DFT results

1. Sn2InFe3 in P6/mmm: PBEsol density of states within about 0.4 eV of the Fermi level 0.603 states/eV per atom, largest spin moment on one atom 1.875 μB
2. Al6TiNi3Pt2 in Amm2: LDA (remark: doubtful: the average over energy may be far from the value at the Fermi level itself, and can even change the other way) density of states within about 0.4 eV of the Fermi level 0.477 states/eV per atom
3. In4Fe3 in C2/m, at 8 GPa: PBEsol density of states within about 0.4 eV of the Fermi level 0.825 states/eV per atom, largest spin moment on one atom 1.869 μB
4. Cd3Sn3Se5Te in P4mm: BLYP density of states within about 0.4 eV of the Fermi level 0.183 states/eV per atom
5. Fe7Au9 in I4/mmm: PBEsol (remark: not the ground state) density of states within about 0.4 eV of the Fermi level 0.904 states/eV per atom, spin polarisation near the Fermi level -4.91 %, largest spin moment on one atom 3.118 μB
6. TiIn2N3 in Cmmm: HSE06 density of states within about 0.4 eV of the Fermi level 0.174 states/eV per atom
7. BiFeTi3Sc3Sb in P-62m: PBEsol density of states within about 0.4 eV of the Fermi level 1.099 states/eV per atom, spin polarisation near the Fermi level 4.77 %, largest spin moment on one atom 0.905 μB, energy relative to the P-6 order 0.298 meV/atom
8. Al2BN2Sb in P3m1: HSE06 density of states within about 0.4 eV of the Fermi level 0.090 states/eV per atom
9. Zr3NbSe5Te3 in P3m1, on the lattice of NbMo3Se5Te3: HSE06+D3(BJ) density of states within about 0.4 eV of the Fermi level 0.570 states/eV per atom
10. NiPd2Ti5Si8 in Pm, +2% biaxial strain in the (001) plane: rSCAN density of states within about 0.4 eV of the Fermi level 0.445 states/eV per atom
11. Ir7Ge2Si2 in P3m1: vdW-DF-C09 density of states within about 0.4 eV of the Fermi level 0.566 states/eV per atom
12. Y2FeC in Immm, spins alternating (110) planes: AM05 density of states within about 0.4 eV of the Fermi level 0.872 states/eV per atom, largest spin moment on one atom 1.097 μB, energy relative to the ferromagnetic start -3.90 meV per Fe atom
13. TaMoSeTe3 in P3m1: optB86b-vdW density of states within about 0.4 eV of the Fermi level 0.497 states/eV per atom, spin polarisation near the Fermi level -0.98 %, largest spin moment on one atom 0.148 μB
14. Ni3Fe in P4/mmm: PBEsol+SOC (remark: not the ground state) density of states within about 0.4 eV of the Fermi level 1.331 states/eV per atom, largest spin moment on one atom 2.847 μB, largest orbital moment on one atom, in size 0.062 μB [observed: Ni3Fe (Cu3Au type, Pm-3m): ordered moment 2.99 μB (for Fe, ordered state)]
15. ordered Ba0.5Sr0.5Ga3Al0.5In0.5 in Imm2, -1% biaxial strain in the (010) plane: PBEsol (remark: doubtful) density of states within about 0.4 eV of the Fermi level 0.307 states/eV per atom, energy relative to the unstrained cell 1.090 meV/atom
16. Zr3Al4C6 in R-3m: WC density of states within about 0.4 eV of the Fermi level 0.167 states/eV per atom